Computed values

Calculations on RbNa2SbF6 in R3 with DFT-r2SCAN yield a computed direct band gap of 5.15 eV and a computed E_gap with SO coupling of 5.04 eV.
With DFT-r2SCAN, we obtain for Ca8Rh2Ge in Cm a N(EF) of 0.66 per eV per atom.